Simulation summary

crystal & space group & case & functional & remark & DOS near E$_F$ (about ±0.4 eV) [states/eV per atom] \\
\hline
trigonal Si$_5$C$_3$ & P3m1 & neutral Si-on-C antisite (site 2 of 3), cell size N$_{atoms}$ = 32 & TASK & - & 0.117 \\
Y2PtAg & P4/mmm & neutral Ag-on-Y antisite, 32-atom cell & r²SCAN & - & 0.605 \\
trigonal TaPt$_3$Se$_8$ & P-3m1 & neutral vacant Se site (site 4 of 4), cell size N$_{atoms}$ = 36 & r²SCAN+rVV10 & doubtful: the cells may differ in a second way, such as a distortion that only some of them made, so their differences needn't come from the stated change & 0.223 \\
monoclinic Ag$_4$Al$_7$ & C2/m & - & GGA-PBEsol & - & 0.306 \\